{"formula": "perovskite modification of SrTiO3", "case": "(001) film clamped to the lattice of SrMoO3, space group Ima2, pseudocubic axes a ≤ b", "xc": "PBEsol on r2SCAN+rVV10 geometries", "remark": "this method missed its lab check", "electronic contribution to the permittivity along a": 5.78, "ε∞ along b": 5.78, "c-axis electronic dielectric constant": 6.15}
{"formula": "rock-salt MgO", "case": "(111) film clamped to the lattice of TiN, space group R-3m, pseudocubic axes a ≤ b ≤ c", "xc": "PBEsol on r2SCAN+rVV10 geometries", "remark": "this method missed its lab check; functionals give different space groups", "electronic contribution to the permittivity along a": 3.17, "ε∞ along b": 3.17, "c-axis electronic dielectric constant": 3.17}
{"formula": "rutile TiO2 with 2 La for Ti and 1 O vacancy in 8 formula units", "case": "lowest arrangement found, (101) film clamped to the lattice of SnO2, space group P1, the ideal rutile cell's axes", "xc": "GGA-PBEsol", "remark": "the same calculation in PBEsol on the r2SCAN+rVV10 structure missed its lab check; the rutile cell is probably only metastable; the rutile cell is partly reconstructed; for one orientation of the dopants", "electronic contribution to the permittivity along a": 5.12, "ε∞ along b": 4.97, "c-axis electronic dielectric constant": 5.43}
{"formula": "rutile TiO2 with 1 Be for Ti and 1 O vacancy in 8 formula units", "case": "lowest arrangement found, stress-free, space group P1, the ideal rutile cell's axes a ≤ b", "xc": "GGA-PBEsol", "remark": "the same calculation in PBEsol on the r2SCAN+rVV10 structure missed its lab check", "electronic contribution to the permittivity along a": 5.86, "ε∞ along b": 5.85, "c-axis electronic dielectric constant": 6.69}